Relaxed structures from a DFT study of interstitial H in amorphous In-Sn oxide (In:Sn = 9:1)

They can include metastable forms and reference structures, such as a clean host or a free molecule. Learned potentials proposed many of the starting structures, and made any amorphous part.

A periodic cell (HIn54O93Sn6, charge +1), relaxed in r2SCAN:
154
Lattice="12.6639 0 0 0 12.6639 0 0 0 12.6639" pbc="T T T"
O 11.256 6.21 0.076
O 0.515 4.362 0.18
In 10.857 4.159 0.257
O 11.588 2.12 0.496
O 3.361 2.764 0.642
O 8.719 3.685 0.556
In 7.18 5.225 0.564
In 3.951 4.857 0.747
O 11.2 11.538 0.713
In 1.24 2.379 0.777
O 1.637 0.313 1.002
In 10.221 0.649 1.183
O 6.132 2.022 1.182
O 5.449 6.268 1.347
O 7.522 9.2 1.328
In 10.579 7.759 1.383
In 5.6 8.336 1.434
O 1.677 10.327 1.545
O 2.306 5.984 1.794
In 7.295 11.401 1.795
In 1.869 8.232 1.861
In 0.211 11.81 1.947
O 8.369 0.574 2.062
In 0.269 5.408 2.147
O 8.937 6.743 2.277
O 12.483 7.45 2.318
O 3.863 8.978 2.284
In 4.423 1.989 2.381
O 11.094 4.402 2.429
In 3.399 11.2 2.352
O 5.389 11.888 2.432
Sn 7.559 2.373 2.583
O 7.223 4.479 2.612
O 1.047 3.38 2.752
O 4.381 4.132 2.762
O 10.367 9.173 2.941
O 11.439 0.622 2.979
O 3.303 0.566 3.33
In 9.258 5 3.358
In 5.637 5.758 3.449
In 8.318 8.541 3.355
O 6.255 7.812 3.514
In 11.822 2.595 3.575
In 2.619 4.628 3.716
O 7.721 10.571 3.674
O 9.095 2.876 3.793
O 6.077 1.834 3.893
O 0.818 11.661 3.923
O 1.448 8.534 4.129
In 11.899 8.527 4.182
O 3.754 6.648 4.361
O 3.948 10.643 4.444
O 1.032 5.722 4.537
In 5.341 12.331 4.533
In 4.683 8.676 4.661
In 2.349 1.162 5.097
O 0.323 1.62 5.132
O 10.878 6.901 5.076
O 3.263 3.294 5.185
In 11.952 12.262 5.203
O 11.242 3.629 5.276
O 8.554 5.336 5.311
In 1.875 10.414 5.265
O 6.062 4.934 5.354
H 7.096 5.052 5.393
Sn 2.135 7.171 5.544
O 8.626 8.557 5.473
In 8.484 10.753 5.574
In 5.539 2.774 5.743
O 12.311 9.989 5.695
O 4.373 0.996 5.881
In 12.069 5.446 5.947
O 6.838 12.059 5.947
O 9.949 12.206 5.925
In 9.292 3.375 6.138
O 2.933 8.876 6.315
O 2.075 12.133 6.396
Sn 9.296 6.886 6.494
O 5.491 7.923 6.46
O 7.41 2.722 6.74
O 0.544 7.267 6.945
O 3.112 6.055 7.015
In 12.512 2.396 7.102
In 2.84 3.937 7.149
O 0.679 4.444 7.236
In 5.382 5.959 7.178
O 12.232 0.244 7.285
O 10.352 5.153 7.314
O 10.336 2.164 7.542
O 2.131 2.036 7.563
In 12.134 9.088 7.61
O 7.783 10.25 7.612
O 4.99 3.883 7.69
O 7.583 6.626 7.699
O 4.592 11.125 7.661
In 3.506 0.284 7.774
O 10.298 8.066 7.82
Sn 10.254 0.144 7.926
Sn 6.491 11.907 7.927
In 6.611 8.574 8.067
O 10.877 10.798 8.188
O 5.495 0.93 8.312
In 3.304 9.576 8.297
O 1.204 10.015 8.488
In 1.486 6.199 8.571
O 8.373 0.159 8.737
In 6.625 2.56 8.684
In 9.368 9.614 8.932
In 0.407 11.909 8.951
In 11.122 4.515 9.203
O 12.493 2.843 9.258
O 2.536 4.495 9.307
O 5.016 8.981 9.294
O 2.217 0.189 9.495
O 5.478 6.181 9.453
O 2.476 7.795 9.596
In 1.971 2.425 9.716
O 11.253 0.086 9.814
O 7.575 3.99 9.809
In 7.755 6.132 9.847
O 7.907 8.393 9.838
O 6.492 11.355 9.869
O 9.808 5.946 9.971
O 12.653 5.975 10.071
O 11.847 8.967 10.139
In 4.491 4.504 10.224
O 4.056 2.493 10.289
In 4.353 7.605 10.686
In 1.299 9.244 10.734
O 9.195 10.72 10.741
O 6.888 1.488 10.806
O 3.095 10.376 10.838
Sn 7.986 12.365 10.833
O 10.432 3.432 10.934
In 10.987 7.257 10.922
In 11.661 1.711 10.976
O 0.462 11.183 11.111
In 8.43 2.817 11.347
In 5.088 10.824 11.296
O 1.092 1.656 11.432
In 11.125 10.629 11.515
O 3.385 5.888 11.616
In 2.204 12.333 11.667
O 9.368 0.881 11.797
In 1.249 5.984 11.803
O 7.642 6.703 11.903
In 7.901 8.907 11.915
In 5.086 1.863 11.992
O 5.472 8.821 12.032
O 5.602 4.158 12.09
O 4.25 12.575 12.159
O 10.082 8.744 12.267
O 1.282 7.954 12.408
O 7.08 11.328 12.369

A periodic cell (HIn54O93Sn6, charge +1), relaxed in HSE06:
154
Lattice="12.6639 0 0 0 12.6639 0 0 0 12.6639" pbc="T T T"
O 11.245 6.205 0.085
In 10.831 4.162 0.235
O 0.522 4.388 0.16
O 11.58 2.142 0.43
O 8.707 3.707 0.487
In 7.142 5.184 0.534
In 1.226 2.401 0.749
O 3.342 2.785 0.659
O 11.204 11.542 0.73
In 3.928 4.867 0.763
O 1.594 0.347 0.964
In 10.228 0.667 1.151
O 6.095 2.019 1.201
O 5.447 6.26 1.346
O 7.502 9.188 1.317
In 10.579 7.736 1.408
In 5.596 8.322 1.425
O 1.679 10.35 1.602
O 2.295 5.98 1.809
In 7.312 11.4 1.797
In 1.858 8.24 1.865
O 8.368 0.593 2.025
In 0.217 11.849 1.955
In 0.252 5.401 2.106
O 3.853 8.965 2.225
O 8.957 6.742 2.328
O 12.492 7.434 2.321
In 4.389 2.013 2.388
O 11.076 4.394 2.398
In 3.437 11.147 2.364
O 5.41 11.835 2.469
Sn 7.526 2.355 2.591
O 7.215 4.465 2.579
O 1.031 3.4 2.735
O 4.362 4.149 2.774
O 11.454 0.685 2.913
O 10.385 9.141 2.954
O 3.307 0.55 3.321
In 9.243 4.969 3.353
In 5.64 5.758 3.438
In 8.326 8.535 3.361
O 6.245 7.815 3.509
In 11.841 2.606 3.577
O 7.81 10.572 3.647
In 2.596 4.645 3.711
O 9.036 2.875 3.799
O 6.052 1.836 3.895
O 0.757 11.645 3.936
O 1.445 8.531 4.139
In 11.912 8.528 4.19
O 3.756 6.668 4.375
O 3.957 10.599 4.442
In 5.309 12.33 4.543
O 1.046 5.735 4.568
In 4.696 8.647 4.694
In 2.347 1.176 5.079
O 0.313 1.622 5.147
O 10.919 6.941 5.146
O 3.22 3.289 5.163
O 11.206 3.674 5.216
In 1.878 10.41 5.245
O 6.078 4.945 5.338
O 8.584 5.347 5.315
In 11.971 12.237 5.264
H 7.098 5.063 5.386
O 8.62 8.551 5.478
Sn 2.134 7.177 5.558
In 8.472 10.739 5.578
In 5.555 2.772 5.744
O 12.332 9.971 5.716
O 4.37 1.012 5.87
In 12.075 5.435 5.946
O 6.8 11.999 5.949
O 9.968 12.148 5.955
In 9.296 3.384 6.136
O 2.928 8.88 6.322
O 2.103 12.14 6.342
Sn 9.315 6.896 6.501
O 5.504 7.902 6.476
O 7.415 2.739 6.75
O 3.115 6.051 7.013
O 0.57 7.268 6.978
In 12.526 2.377 7.12
In 2.831 3.94 7.123
O 0.682 4.423 7.213
In 5.378 5.948 7.176
O 12.252 0.224 7.303
O 10.371 5.153 7.324
O 10.358 2.127 7.472
O 2.149 2.041 7.568
O 4.983 3.877 7.633
In 12.139 9.083 7.613
O 7.772 10.238 7.625
O 7.602 6.628 7.709
O 4.573 11.137 7.698
In 3.497 0.283 7.758
O 10.293 8.095 7.831
Sn 10.265 0.134 7.934
Sn 6.483 11.894 7.938
In 6.623 8.556 8.077
O 10.906 10.794 8.241
O 5.506 0.927 8.283
In 3.295 9.576 8.298
O 1.2 10.01 8.513
In 1.511 6.205 8.577
O 8.387 0.114 8.736
In 6.595 2.571 8.678
In 9.363 9.635 8.946
In 0.384 11.891 8.991
O 12.505 2.875 9.241
In 11.15 4.552 9.205
O 2.547 4.495 9.291
O 5.005 8.956 9.259
O 5.471 6.161 9.448
O 2.204 0.185 9.48
O 2.479 7.798 9.622
In 1.997 2.427 9.695
O 11.258 0.145 9.792
O 7.556 3.984 9.805
In 7.773 6.118 9.837
O 7.916 8.393 9.849
O 6.485 11.361 9.879
O 9.824 5.966 9.973
O 0.011 5.988 10.072
O 11.865 8.963 10.223
O 4.08 2.511 10.282
In 4.472 4.52 10.251
In 4.365 7.611 10.673
O 6.893 1.483 10.799
In 1.313 9.258 10.758
O 9.213 10.724 10.758
Sn 7.986 12.354 10.839
In 11.689 1.751 10.943
O 10.434 3.444 10.9
In 10.99 7.257 10.948
O 3.099 10.389 10.875
O 0.45 11.191 11.124
In 8.45 2.799 11.306
In 5.091 10.843 11.319
O 1.113 1.691 11.402
O 3.386 5.9 11.623
In 11.122 10.588 11.569
In 2.2 12.353 11.656
O 9.353 0.877 11.787
In 1.261 6.006 11.795
O 7.616 6.667 11.888
In 7.893 8.846 11.925
In 5.094 1.869 11.99
O 5.471 8.821 12.02
O 5.562 4.151 12.105
O 4.241 12.601 12.141
O 10.058 8.716 12.299
O 1.294 7.961 12.423
O 7.066 11.355 12.381

A periodic cell (HIn54O93Sn6, charge +1), relaxed in r2SCAN:
154
Lattice="12.6639 0 0 0 12.6639 0 0 0 12.6639" pbc="T T T"
O 11.248 6.205 0.079
O 0.512 4.361 0.188
In 10.866 4.159 0.278
O 11.586 2.111 0.535
O 3.373 2.757 0.621
O 8.734 3.681 0.567
In 7.197 5.22 0.578
In 3.988 4.848 0.73
In 1.254 2.39 0.788
O 11.189 11.525 0.765
O 1.67 0.318 1.009
In 10.212 0.645 1.196
O 6.153 2.019 1.169
O 7.5 9.181 1.338
O 5.478 6.232 1.393
In 10.561 7.723 1.394
In 5.591 8.294 1.449
O 1.679 10.32 1.559
O 2.316 5.985 1.773
In 7.286 11.376 1.79
In 1.882 8.219 1.867
In 0.234 11.813 1.927
O 8.366 0.544 2.067
In 0.286 5.404 2.173
O 8.906 6.722 2.263
O 12.482 7.445 2.305
O 3.87 8.992 2.288
In 3.414 11.202 2.326
In 4.44 2.004 2.358
O 11.101 4.418 2.442
O 5.389 11.88 2.433
Sn 7.574 2.349 2.589
O 7.241 4.437 2.617
O 4.385 4.122 2.742
O 1.058 3.372 2.761
O 10.35 9.157 2.93
O 11.423 0.613 3.014
O 3.333 0.58 3.335
In 9.25 4.99 3.367
In 8.304 8.523 3.356
In 5.719 5.706 3.528
O 6.252 7.794 3.535
In 11.814 2.616 3.573
In 2.668 4.709 3.714
O 7.716 10.557 3.667
O 9.136 2.847 3.773
O 6.086 1.8 3.889
O 0.832 11.71 3.917
O 1.429 8.531 4.113
In 11.894 8.526 4.159
O 3.701 6.721 4.328
O 1.026 5.741 4.528
O 3.909 10.665 4.451
In 5.309 12.364 4.531
In 4.678 8.683 4.658
In 2.366 1.311 5.027
O 0.318 1.595 5.129
O 10.923 6.944 5.115
In 11.846 12.291 5.067
O 3.146 3.32 5.18
In 1.84 10.389 5.18
O 11.273 3.625 5.296
O 8.637 5.357 5.3
O 5.706 4.841 5.363
O 8.63 8.556 5.467
Sn 2.133 7.185 5.562
In 8.441 10.724 5.578
In 5.576 2.804 5.722
O 12.308 10.027 5.653
O 4.342 1.046 5.899
O 6.791 12.026 5.947
O 9.924 12.173 5.917
In 12.081 5.452 5.954
In 9.285 3.43 6.13
O 2.887 8.926 6.321
O 2.074 12.176 6.389
Sn 9.303 6.885 6.484
O 5.459 7.948 6.479
O 7.436 2.695 6.73
H 1.181 12.421 6.74
O 3.11 6.078 7.029
O 0.546 7.288 6.957
In 12.5 2.411 7.085
In 5.469 5.924 7.106
O 12.331 0.179 7.247
In 2.867 3.966 7.161
O 0.688 4.451 7.246
O 10.376 5.148 7.337
O 10.358 2.112 7.457
O 2.137 2.054 7.569
In 12.13 9.108 7.563
O 7.763 10.235 7.62
O 7.594 6.638 7.7
O 4.526 11.202 7.695
O 5.001 3.888 7.842
O 10.301 8.085 7.817
Sn 10.266 0.129 7.891
In 3.554 0.408 7.859
Sn 6.483 11.899 7.931
In 6.585 8.556 8.097
O 10.89 10.803 8.205
O 5.543 0.949 8.324
In 3.279 9.608 8.306
O 1.172 10.045 8.488
In 1.494 6.219 8.577
O 8.385 0.139 8.72
In 6.687 2.574 8.669
In 9.364 9.616 8.936
In 0.319 11.877 9.08
O 12.469 2.841 9.25
In 11.141 4.543 9.223
O 2.521 4.507 9.321
O 4.998 9.041 9.322
O 2.162 0.199 9.488
O 5.506 6.212 9.454
O 2.477 7.823 9.601
In 1.924 2.456 9.73
O 11.213 0.151 9.775
O 7.634 3.992 9.802
In 7.757 6.136 9.855
O 7.897 8.404 9.851
O 6.496 11.362 9.871
O 9.812 5.97 9.969
O 0.005 5.987 10.089
In 4.515 4.48 10.153
O 11.852 8.979 10.197
O 4.003 2.47 10.303
In 4.362 7.59 10.671
O 9.224 10.729 10.737
O 6.91 1.487 10.802
In 1.298 9.247 10.762
O 3.063 10.415 10.847
Sn 8.004 12.363 10.825
In 10.995 7.256 10.938
In 11.636 1.722 10.997
O 10.441 3.452 10.954
O 0.427 11.194 11.18
In 5.083 10.802 11.278
O 1.061 1.656 11.448
In 8.435 2.823 11.362
O 3.405 5.875 11.605
In 11.104 10.557 11.604
In 2.219 12.356 11.661
O 9.384 0.883 11.804
In 1.277 5.975 11.817
O 7.64 6.7 11.912
In 7.874 8.9 11.927
In 5.096 1.865 11.974
O 5.449 8.808 12.045
O 5.625 4.148 12.052
O 4.271 12.568 12.15
O 10.051 8.728 12.292
O 1.299 7.949 12.42
O 7.105 11.297 12.358

A periodic cell (HIn54O93Sn6, charge +1), relaxed in HSE06:
154
Lattice="12.6639 0 0 0 12.6639 0 0 0 12.6639" pbc="T T T"
O 11.231 6.202 0.088
O 0.513 4.389 0.176
In 10.845 4.161 0.265
O 11.575 2.125 0.495
O 8.723 3.702 0.502
In 7.152 5.172 0.536
O 3.354 2.775 0.632
In 3.959 4.856 0.738
In 1.24 2.414 0.76
O 11.209 11.534 0.78
O 1.626 0.353 0.972
In 10.226 0.654 1.184
O 6.116 2.015 1.189
O 7.477 9.169 1.329
O 5.472 6.222 1.383
In 10.561 7.709 1.412
In 5.587 8.277 1.441
O 1.701 10.338 1.604
O 2.305 5.985 1.788
In 7.299 11.373 1.791
In 1.874 8.223 1.875
In 0.256 11.836 1.932
O 8.367 0.562 2.03
In 0.271 5.4 2.142
O 8.929 6.727 2.311
O 12.487 7.433 2.307
O 3.868 8.966 2.265
In 4.405 2.026 2.363
O 11.087 4.407 2.427
In 3.453 11.145 2.361
O 5.408 11.831 2.474
Sn 7.542 2.331 2.597
O 7.23 4.425 2.58
O 1.046 3.394 2.742
O 4.361 4.136 2.746
O 10.365 9.13 2.94
O 11.428 0.654 3.007
O 3.338 0.572 3.339
In 9.227 4.964 3.354
In 8.309 8.517 3.361
In 5.719 5.699 3.506
O 6.241 7.788 3.529
In 11.845 2.632 3.574
O 7.798 10.557 3.643
In 2.65 4.731 3.716
O 9.079 2.85 3.776
O 6.064 1.801 3.893
O 0.788 11.692 3.927
O 1.425 8.529 4.121
In 11.901 8.522 4.165
O 3.689 6.729 4.348
O 3.912 10.634 4.463
In 5.289 12.371 4.545
O 1.03 5.753 4.553
In 4.678 8.653 4.675
In 2.378 1.32 5.033
O 0.333 1.607 5.134
In 11.841 12.31 5.071
O 3.124 3.33 5.168
O 10.96 6.978 5.183
In 1.828 10.384 5.18
O 11.261 3.635 5.272
O 5.722 4.849 5.342
O 8.69 5.362 5.303
O 8.624 8.548 5.47
Sn 2.123 7.191 5.578
In 8.431 10.709 5.58
In 5.589 2.82 5.72
O 12.321 10.007 5.662
O 4.348 1.065 5.899
O 9.938 12.125 5.929
In 12.082 5.44 5.956
O 6.761 11.974 5.951
In 9.29 3.434 6.129
O 2.877 8.93 6.329
O 2.083 12.181 6.37
Sn 9.319 6.893 6.493
O 5.471 7.929 6.482
O 7.436 2.72 6.737
H 1.195 12.422 6.726
O 3.107 6.077 7.03
O 0.564 7.29 6.988
In 12.499 2.401 7.088
In 2.855 3.974 7.144
In 5.463 5.917 7.09
O 12.34 0.165 7.233
O 0.691 4.435 7.227
O 10.393 5.147 7.35
O 10.366 2.076 7.402
O 2.16 2.058 7.571
In 12.127 9.107 7.554
O 7.751 10.22 7.628
O 7.606 6.637 7.704
O 4.517 11.216 7.731
O 4.995 3.89 7.801
O 10.293 8.11 7.829
Sn 10.278 0.113 7.886
In 3.563 0.415 7.859
Sn 6.483 11.887 7.944
In 6.592 8.538 8.099
O 10.907 10.797 8.238
O 5.562 0.946 8.31
In 3.271 9.613 8.308
O 1.166 10.036 8.505
In 1.512 6.229 8.585
O 8.402 0.09 8.717
In 6.658 2.594 8.661
In 9.354 9.636 8.948
In 0.318 11.869 9.081
O 12.475 2.864 9.227
In 11.165 4.57 9.228
O 2.523 4.509 9.306
O 4.989 9.014 9.286
O 2.156 0.203 9.478
O 5.503 6.193 9.459
O 2.477 7.827 9.626
O 11.238 0.196 9.739
In 1.936 2.462 9.708
O 7.621 3.983 9.803
In 7.769 6.123 9.844
O 7.902 8.404 9.86
O 6.494 11.364 9.883
O 9.822 5.981 9.974
O 0.02 5.997 10.092
In 4.492 4.495 10.167
O 4.016 2.489 10.296
O 11.87 8.973 10.281
In 4.371 7.594 10.658
O 9.246 10.737 10.748
O 6.92 1.48 10.805
In 1.31 9.262 10.783
Sn 8.007 12.351 10.832
O 10.454 3.456 10.931
O 3.071 10.426 10.867
In 11.657 1.744 10.97
In 10.991 7.256 10.96
O 0.424 11.205 11.179
In 8.463 2.8 11.325
In 5.086 10.82 11.299
O 1.071 1.693 11.42
O 3.4 5.883 11.608
In 11.107 10.535 11.641
In 2.215 12.374 11.649
O 9.387 0.872 11.791
In 1.283 6 11.813
O 7.615 6.667 11.899
In 7.866 8.842 11.938
In 5.1 1.872 11.969
O 5.441 8.809 12.036
O 5.583 4.139 12.06
O 4.263 12.592 12.127
O 10.029 8.71 12.318
O 1.318 7.958 12.436
O 7.097 11.318 12.369

A periodic cell (HIn54O93Sn6, charge +1), relaxed in r2SCAN:
154
Lattice="12.6639 0 0 0 12.6639 0 0 0 12.6639" pbc="T T T"
O 11.279 6.225 0.062
In 10.869 4.172 0.233
O 0.517 4.372 0.189
O 11.608 2.126 0.448
O 8.746 3.71 0.474
O 3.38 2.78 0.606
In 7.201 5.212 0.565
O 11.2 11.535 0.692
In 1.251 2.397 0.774
In 3.964 4.879 0.784
O 1.605 0.332 0.977
In 10.232 0.661 1.143
O 6.162 2.045 1.194
O 5.489 6.241 1.406
In 10.585 7.767 1.379
O 7.536 9.215 1.351
In 5.624 8.306 1.462
O 1.689 10.343 1.567
O 2.304 5.993 1.792
In 7.301 11.405 1.811
In 1.876 8.245 1.869
In 0.205 11.822 1.939
O 8.395 0.565 2.074
In 0.267 5.407 2.178
O 8.947 6.753 2.279
O 12.479 7.453 2.321
O 3.884 8.987 2.281
In 4.437 1.959 2.36
O 11.087 4.392 2.418
In 3.423 11.198 2.363
O 5.397 11.935 2.434
Sn 7.578 2.349 2.623
O 7.277 4.44 2.598
O 1.051 3.385 2.751
O 4.392 4.097 2.765
O 11.445 0.64 2.929
O 10.361 9.196 2.936
O 3.254 0.571 3.27
In 9.265 5.004 3.363
In 8.322 8.551 3.365
In 5.727 5.703 3.516
O 6.28 7.791 3.537
In 11.82 2.591 3.574
In 2.648 4.652 3.713
O 7.634 10.58 3.727
O 9.12 2.858 3.838
O 6.092 1.793 3.904
O 0.802 11.658 3.917
O 1.439 8.546 4.119
In 11.9 8.56 4.177
O 3.725 6.684 4.329
O 3.986 10.649 4.448
O 1.033 5.724 4.528
In 5.412 12.309 4.553
In 4.694 8.661 4.656
In 2.325 1.149 5.042
O 0.296 1.582 5.13
O 10.926 6.951 5.108
O 3.144 3.254 5.174
In 1.883 10.411 5.234
In 11.969 12.24 5.238
O 11.311 3.632 5.296
O 5.816 4.827 5.341
O 8.659 5.339 5.317
Sn 2.136 7.169 5.535
O 8.66 8.576 5.47
In 8.495 10.758 5.59
In 5.401 2.827 5.662
O 12.322 10.001 5.716
O 4.358 0.981 5.829
O 9.961 12.204 5.932
In 12.091 5.471 5.956
O 6.938 12.208 5.999
In 9.332 3.457 6.131
O 2.933 8.878 6.282
O 2.048 12.131 6.366
H 7.538 1.56 6.529
Sn 9.312 6.894 6.486
O 5.468 7.922 6.481
O 7.385 2.509 6.709
O 3.111 6.056 7.017
O 0.563 7.286 6.96
In 12.505 2.409 7.08
In 2.824 3.954 7.141
In 5.458 5.907 7.076
O 12.238 0.252 7.313
O 0.683 4.463 7.262
O 10.388 5.154 7.336
O 10.303 2.153 7.496
O 2.153 2.037 7.563
In 12.139 9.093 7.632
O 7.738 10.207 7.593
O 4.607 11.082 7.571
In 3.495 0.242 7.714
O 4.977 3.85 7.687
O 7.597 6.613 7.691
O 10.299 8.063 7.839
Sn 10.263 0.139 7.941
Sn 6.487 11.852 7.948
In 6.579 8.523 8.105
In 3.318 9.534 8.241
O 10.864 10.793 8.194
O 5.462 0.856 8.274
O 1.236 10.028 8.496
In 1.509 6.216 8.58
O 8.382 0.097 8.738
In 6.292 2.565 8.876
In 9.341 9.615 8.92
In 0.436 11.923 8.961
O 12.521 2.829 9.229
In 11.175 4.534 9.205
O 2.54 4.496 9.341
O 5.006 9.051 9.326
O 5.484 6.231 9.444
O 2.273 0.174 9.49
O 2.499 7.82 9.596
In 2.038 2.41 9.686
O 7.551 3.963 9.732
O 11.261 0.084 9.828
In 7.756 6.111 9.843
O 7.901 8.382 9.84
O 6.481 11.358 9.895
O 9.809 5.926 9.99
O 0.008 5.994 10.076
O 11.87 8.973 10.136
O 4.24 2.547 10.186
In 4.457 4.613 10.276
In 4.365 7.661 10.71
In 1.319 9.264 10.743
O 9.185 10.707 10.742
O 6.888 1.488 10.814
Sn 7.991 12.363 10.837
O 10.47 3.428 10.899
In 10.98 7.27 10.908
In 11.719 1.725 10.954
O 3.103 10.376 11.007
O 0.47 11.204 11.095
In 8.468 2.826 11.268
O 1.161 1.69 11.408
In 5.102 10.852 11.358
In 11.129 10.642 11.489
O 3.385 5.95 11.659
In 2.223 12.335 11.688
O 9.362 0.888 11.781
In 1.23 6.012 11.841
O 7.635 6.698 11.901
In 7.904 8.894 11.925
In 5.105 1.913 12.013
O 5.596 4.19 12.095
O 5.515 8.83 12.062
O 4.269 12.637 12.162
O 10.082 8.744 12.26
O 1.276 7.982 12.422
O 7.084 11.347 12.388

A periodic cell (HIn54O93Sn6, charge +1), relaxed in HSE06:
154
Lattice="12.6639 0 0 0 12.6639 0 0 0 12.6639" pbc="T T T"
O 11.264 6.219 0.067
In 10.847 4.176 0.215
O 0.525 4.4 0.178
O 11.601 2.155 0.379
O 8.735 3.732 0.412
In 7.164 5.172 0.533
O 3.363 2.797 0.62
In 1.237 2.419 0.746
O 11.2 11.541 0.705
In 3.942 4.891 0.795
O 1.567 0.365 0.941
In 10.239 0.683 1.105
O 6.124 2.04 1.218
O 7.516 9.201 1.33
O 5.49 6.234 1.402
In 10.591 7.745 1.399
In 5.619 8.295 1.454
O 1.697 10.367 1.611
O 2.3 5.992 1.809
In 7.323 11.405 1.808
In 1.866 8.254 1.874
In 0.208 11.857 1.943
O 8.395 0.59 2.039
In 0.259 5.399 2.146
O 3.875 8.969 2.236
O 8.966 6.753 2.317
O 12.492 7.436 2.322
In 4.399 1.992 2.37
O 11.077 4.385 2.401
In 3.459 11.151 2.37
O 5.421 11.87 2.47
Sn 7.547 2.331 2.636
O 7.269 4.424 2.567
O 1.048 3.404 2.738
O 11.469 0.716 2.838
O 4.374 4.117 2.77
O 10.385 9.159 2.946
O 3.269 0.553 3.271
In 9.248 4.977 3.346
In 8.334 8.544 3.363
In 5.732 5.701 3.502
O 6.272 7.793 3.53
In 11.854 2.597 3.576
In 2.636 4.679 3.714
O 7.754 10.577 3.685
O 9.066 2.865 3.849
O 6.065 1.795 3.907
O 0.718 11.61 3.923
O 1.436 8.541 4.132
In 11.915 8.562 4.187
O 3.719 6.699 4.35
O 3.992 10.609 4.446
O 1.046 5.737 4.557
In 5.367 12.321 4.557
In 4.702 8.632 4.679
In 2.33 1.169 5.033
O 0.297 1.565 5.138
O 3.134 3.264 5.157
O 10.969 6.988 5.176
In 1.89 10.404 5.211
O 11.313 3.64 5.274
O 5.823 4.833 5.324
O 8.714 5.348 5.313
In 12.004 12.197 5.327
O 8.652 8.566 5.471
Sn 2.134 7.176 5.556
In 8.486 10.742 5.592
In 5.412 2.836 5.667
O 4.35 1 5.826
O 12.345 9.974 5.75
In 12.099 5.461 5.957
O 6.889 12.128 5.986
O 9.983 12.142 5.971
In 9.345 3.461 6.118
O 2.928 8.882 6.293
O 2.065 12.135 6.31
Sn 9.332 6.904 6.491
O 5.485 7.903 6.486
H 7.559 1.59 6.554
O 7.395 2.535 6.702
O 3.115 6.054 7.021
O 0.588 7.285 6.997
In 12.502 2.404 7.078
In 2.822 3.96 7.121
In 5.46 5.897 7.066
O 0.696 4.449 7.238
O 12.253 0.246 7.341
O 10.409 5.154 7.34
O 10.31 2.122 7.442
O 2.172 2.043 7.558
In 12.145 9.082 7.647
O 7.73 10.199 7.608
O 4.579 11.098 7.613
In 3.48 0.243 7.703
O 4.975 3.845 7.652
O 7.612 6.611 7.692
O 10.29 8.095 7.846
Sn 10.27 0.133 7.955
Sn 6.472 11.84 7.953
In 6.592 8.506 8.106
O 5.473 0.859 8.237
In 3.305 9.535 8.247
O 10.899 10.793 8.255
O 1.231 10.024 8.525
In 1.532 6.216 8.589
O 8.389 0.062 8.735
In 6.249 2.567 8.896
In 9.336 9.638 8.934
In 0.405 11.904 9.004
O 12.525 2.862 9.203
In 11.191 4.567 9.205
O 2.55 4.492 9.33
O 4.999 9.021 9.289
O 5.483 6.21 9.447
O 2.248 0.177 9.473
O 2.501 7.821 9.623
In 2.048 2.415 9.658
O 7.527 3.955 9.735
O 11.26 0.142 9.815
In 7.767 6.095 9.828
O 7.909 8.381 9.845
O 6.467 11.367 9.901
O 9.819 5.952 9.979
O 0.026 6.001 10.078
O 4.261 2.562 10.181
O 11.886 8.965 10.211
In 4.442 4.623 10.295
In 4.38 7.66 10.693
O 6.884 1.486 10.811
In 1.332 9.278 10.768
O 9.196 10.713 10.759
Sn 7.983 12.354 10.841
In 11.743 1.77 10.917
O 10.466 3.445 10.866
In 10.981 7.268 10.93
O 3.104 10.401 11.025
O 0.455 11.209 11.112
In 8.48 2.811 11.232
O 1.178 1.727 11.378
In 5.102 10.87 11.378
In 11.121 10.601 11.54
O 3.384 5.957 11.662
In 2.216 12.357 11.676
O 9.338 0.887 11.771
In 1.241 6.033 11.833
O 7.61 6.66 11.881
In 7.894 8.826 11.93
In 5.106 1.917 12.021
O 5.505 8.828 12.049
O 5.557 4.179 12.109
O 4.256 12.66 12.143
O 10.059 8.717 12.286
O 1.289 7.988 12.436
O 7.061 11.383 12.398
